amorphous In-Ga-Zn-O (In:Ga:Zn = 3:1:1), In atom (bonded to 5 O; 3.64 Å from the defect) at an O vacancy with one H 3.6 Å away (charge -1; as H on metal; the missing O was bonded to 2 In and 1 Zn; the metals nearest to the vacant site are In at 1.6 Å, In at 2.1 Å, In at 2.2 Å, Zn at 2.6 Å and Zn at 3.1 Å) / HSE06 on r2SCAN geometries (remark: such values missed their lab check, which had only other elements; a learned potential made the glass; it may ionize in a larger cell; metals trap two of the electrons, and in HSE06 such forms are almost never as stable as charge +1) / ¹¹⁵In quadrupole coupling C_Q (eQV_zz/h) 193 MHz
hydroxylated α-Al2O3(0001), with 15.3 bridging OH per nm², then modified (OH replaced by Cl: 0.7 per nm²), recoil ejection of Cl from the surface, outward normal impulse on an outermost chlorine atom bound to 1 surface aluminum atom, recoil energy 6.358 eV, one trajectory in a 1.37 nm² simulation cell at 0 K / r2SCAN molecular dynamics / maximum restoring force on the Cl atom 0.98 eV/Å / displacement of Cl along the outward surface normal at the maximum restoring force 1.27 Å / polar angle of the outgoing velocity as the Cl comes free 3 degrees / in-plane kinetic energy of Cl on leaving the surface 0.01 eV / slab kinetic energy at the moment of Cl escape 0.26 eV / displacement of the most displaced slab atom as the chlorine atom clears the surface 0.51 Å